Computed values

When ZnMnSnS4 (Imma) is calculated with r2SCAN meta-GGA, the quadrupole coupling size (Mn) is 10.0 MHz, the highest NQR line (Mn) is 2.83 MHz, the field gradient Vzz (Sn) is -6.70 ×10²¹ V/m² and the field gradient's asymmetry (Sn) is 0.21. We ran r2SCAN meta-GGA on InFeRh2 (P4/mmm) and found that its quadrupole coupling size (In) is 43.3 MHz and its highest NQR line (In) is 7.22 MHz. When C12H21NO3S (P21) is calculated with r2SCAN+rVV10, the quadrupole coupling size (S) is 34.8 MHz and the highest NQR line (S) is 17.9 MHz. We ran r2SCAN meta-GGA on SrInAlF6 (P312) and found that its quadrupole coupling size (In) is 12.5 MHz, its highest NQR line (In) is 2.09 MHz, its field gradient Vzz (Al) is 0.165 ×10²¹ V/m², its field gradient's asymmetry (Al) is 0.00, its quadrupole coupling size (Al) is 0.584 MHz and its highest NQR line (Al) is 0.175 MHz. When IrMoZr2 (P4/mmm) is calculated with r2SCAN meta-GGA, the quadrupole coupling size (Mo) is 2.85 MHz and the highest NQR line (Mo) is 0.854 MHz. When Pd2SrBaAs2 (P-3m1) is calculated with r2SCAN+rVV10, the quadrupole coupling size (Sr) is 14.9 MHz, the highest NQR line (Sr) is 2.48 MHz, the field gradient Vzz (As) is -12.5 ×10²¹ V/m², the field gradient's asymmetry (As) is 0.00, the quadrupole coupling size (As) is 93.7 MHz and the highest NQR line (As) is 46.8 MHz. We ran r2SCAN+U on CaLa2FeO6 (P-1) and found that its quadrupole coupling size (La) is 60.6 MHz, its highest NQR line (La) is 13.0 MHz, its field gradient Vzz (Fe) is 16.4 ×10²¹ V/m² and its field gradient's asymmetry (Fe) is 0.64. We ran r2SCAN meta-GGA on CuZrVS4 (Imma) and found that its quadrupole coupling size (Zr) is 7.56 MHz, its highest NQR line (Zr) is 2.26 MHz, its field gradient Vzz (V) is 3.84 ×10²¹ V/m², its field gradient's asymmetry (V) is 0.67, its quadrupole coupling size (V) is 4.83 MHz and its highest NQR line (V) is 0.985 MHz.